* LiSr2ReO6 [I4/m]: DFT-PBE net spin moment 0.00 μ_B/atom